Simulation summary

## ThAsS (P4/nmm), neutral arsenic-site vacancy, pure-element reservoirs, 24-atom supercell
SG4 results
remark: doubtful
formation energy: 1.72 eV

## ordered Cd0.8Zn0.2Te (Cm)
TPSSh results
calculated widest gap near the Fermi level: 1.558 eV
calculated gap between filled and empty levels: 1.558 eV
lab value: Cd0.8Zn0.2Te (alloy, F-43m): optical gap 1.57 eV (300 K, transmission cut-on energy, optical transmission)

## chalcopyrite copper aluminum selenide, indium-for-copper substitution, 1/10 substitution
DFT-r2SCAN results
substitution energy: 1.70 eV

## LaPdAuIn (R3m), (11-20) surface, 7.1 Å film
optB88-vdW results
work function: 3.43 eV

## Y3LaAs4 (Cmmm)
N12 results
density of states within about 0.4 eV of the Fermi level: 0.146 states/eV per atom

## Zn4CaGe3 (P4/mmm), neutral interstitial oxygen atom, 32-atom supercell
r²SCAN+D3(BJ) results
remark: doubtful
density of states within about 0.4 eV of the Fermi level: 0.182 states/eV per atom

## La4CaTe5 (I4/mmm), (1 0 0) surface plane, thickness t = 9.0 Å
DFT-HSE06 results
remark: doubtful: it includes the strain energy of another functional's geometry
surface energy: 0.71 J/m²

## MoTaS2Te2 (Pm)
OFR2 results
density of states within about 0.4 eV of the Fermi level: 0.574 states/eV per atom

## SrCa2TeO6 (R-3), neutral Sr-on-Ca antisite, 40-atom cell
DFT-r2SCAN results
mean outward shift of the defect site's first shell of neighbours: 0.086 Å
largest shift of a host atom: 0.170 Å

## ordered In0.125Ga0.625Al0.25Sb (P1), neutral gallium on the aluminum site (site 1 of 2), pure-element reservoirs, 32-atom supercell
DFT-PBEsol results
formation energy: 0.02 eV

## AlB2-type manganese diboride, yttrium-for-manganese substitution, 1/8 substitution
PBEsol+SOC results
density of states within about 0.4 eV of the Fermi level: 0.361 states/eV per atom
net spin moment of the cell: 2.19 μB
largest spin moment on one atom: 2.655 μB
largest orbital moment on one atom, in size: 0.007 μB

## BaC2 (barium dicarbide) (C2/c), cesium-for-barium substitution, 25% Cs doping
DFT-PBEsol results
net spin moment of the cell: 1 μB
largest spin moment on one atom: 0.072 μB